3R-MoSeS (R3m)
functional: r2SCAN+rVV10 with HSE06 band edges
p-type doping limit above the VBM: -1.41 eV
depth of the n-type pinning level below EC: -0.73 eV

Li2CaGeO4 (I-42m)
functional: r2SCAN with HSE06 band edges
p-type doping limit above the VBM: 0.85 eV
depth of the n-type pinning level below EC: 1.29 eV

Sc3In3ZrSe8 (R-3m)
functional: r2SCAN+rVV10 with HSE06 band edges
p-type doping limit above the VBM: -0.30 eV
depth of the n-type pinning level below EC: 0.42 eV

Cu2CdSiSeS3 (Cm)
functional: r2SCAN with HSE06 band edges
p-type doping limit above the VBM: 0.20 eV
depth of the n-type pinning level below EC: 0.94 eV

orthorhombic LiInSe2
functional: r2SCAN+rVV10 with HSE06 band edges
p-type doping limit above the VBM: 0.57 eV
depth of the n-type pinning level below EC: -0.04 eV

GeSb4S7 (P21/m)
functional: r2SCAN+rVV10 with HSE06 band edges
p-type doping limit above the VBM: 1.03 eV
depth of the n-type pinning level below EC: 0.54 eV

BaLaAgSe2S (Cmcm)
functional: r2SCAN+rVV10 with HSE06 band edges
p-type doping limit above the VBM: -0.05 eV
depth of the n-type pinning level below EC: 0.62 eV

CaAl2O4 (P21/m)
functional: r2SCAN with HSE06 band edges
p-type doping limit above the VBM: 0.80 eV
depth of the n-type pinning level below EC: 1.21 eV

herzenbergite (SnS)
functional: r2SCAN+rVV10 with HSE06 band edges
p-type doping limit above the VBM: -0.39 eV
depth of the n-type pinning level below EC: -0.01 eV

La2Zn2O5 (Pnma)
functional: r2SCAN with HSE06 band edges
p-type doping limit above the VBM: 0.04 eV
depth of the n-type pinning level below EC: 1.10 eV

alpha-NbO2 (I41/a)
functional: r2SCAN with HSE06 band edges
p-type doping limit above the VBM: 0.38 eV

GaAlN2 (Pmc21)
functional: r2SCAN with HSE06 band edges
p-type doping limit above the VBM: 0.30 eV
depth of the n-type pinning level below EC: -0.49 eV

Ba2In5P5 (Pnma)
functional: r2SCAN+rVV10 with HSE06 band edges
p-type doping limit above the VBM: -0.84 eV
depth of the n-type pinning level below EC: 0.05 eV

BaZrN2 (P4/nmm)
functional: r2SCAN with HSE06 band edges
p-type doping limit above the VBM: 0.42 eV
depth of the n-type pinning level below EC: -1.04 eV

YF3 (P63/m)
functional: r2SCAN with HSE06 band edges
remark: only lower bounds
p-type doping limit above the VBM: 0.79 eV
depth of the n-type pinning level below EC: 1.06 eV

Mg2BrCl3 (R-3m)
functional: r2SCAN+rVV10 with HSE06 band edges
p-type doping limit above the VBM: 0.81 eV
depth of the n-type pinning level below EC: 0.89 eV

BaAg2SnSeS3 (P1)
functional: r2SCAN+rVV10 with HSE06 band edges
p-type doping limit above the VBM: -0.87 eV
depth of the n-type pinning level below EC: 0.69 eV

LaNbO4 (I41/a)
functional: r2SCAN with HSE06 band edges
p-type doping limit above the VBM: 1.26 eV

Zn2AlO2N (Cmc21)
functional: r2SCAN with HSE06 band edges
p-type doping limit above the VBM: 1.91 eV
depth of the n-type pinning level below EC: 0.27 eV

Tb3ONSe2 (C2/m)
functional: r2SCAN with HSE06 band edges
p-type doping limit above the VBM: 1.50 eV
depth of the n-type pinning level below EC: 0.09 eV

DyPS4 (I41/acd)
functional: r2SCAN with HSE06 band edges
remark: only lower bounds
p-type doping limit above the VBM: 0.18 eV

BaLu2O4 (Pnma)
functional: r2SCAN with HSE06 band edges
p-type doping limit above the VBM: 0.52 eV
depth of the n-type pinning level below EC: 0.17 eV

arsenopyrite-type RhP2 (P21/c)
functional: r2SCAN with HSE06 band edges
p-type doping limit above the VBM: -1.10 eV
depth of the n-type pinning level below EC: -0.85 eV

Sr2GaSbO6 (I4/m)
functional: r2SCAN with HSE06 band edges
p-type doping limit above the VBM: 1.50 eV
depth of the n-type pinning level below EC: -0.22 eV

InGa2As3 (Cc)
functional: r2SCAN+rVV10 with HSE06 band edges
p-type doping limit above the VBM: -0.77 eV
depth of the n-type pinning level below EC: -0.55 eV

cinnabar-type HgSe
functional: r2SCAN+rVV10 with HSE06 band edges
p-type doping limit above the VBM: -0.04 eV
depth of the n-type pinning level below EC: -0.09 eV

SrMgZnF6 (P-31c)
functional: r2SCAN with HSE06 band edges
remark: only lower bounds
p-type doping limit above the VBM: 0.03 eV
depth of the n-type pinning level below EC: 1.51 eV

Bi2OS2 (P4/nmm)
functional: r2SCAN+rVV10 with HSE06 band edges
p-type doping limit above the VBM: 0.48 eV
depth of the n-type pinning level below EC: -0.03 eV

Ca3AsCl3 (Pm-3m)
functional: r2SCAN+rVV10 with HSE06 band edges
p-type doping limit above the VBM: 0.49 eV
depth of the n-type pinning level below EC: -0.78 eV

Cu2InAlTe4 (I-42m)
functional: r2SCAN+rVV10 with HSE06 band edges
p-type doping limit above the VBM: -0.27 eV
depth of the n-type pinning level below EC: 0.44 eV

devitrite (Na2Ca3Si6O16)
functional: r2SCAN with HSE06 band edges
remark: only lower bounds
p-type doping limit above the VBM: 2.13 eV
depth of the n-type pinning level below EC: 1.30 eV

PtAs2 (Pa-3)
functional: r2SCAN with HSE06 band edges
p-type doping limit above the VBM: -1.23 eV
depth of the n-type pinning level below EC: -1.09 eV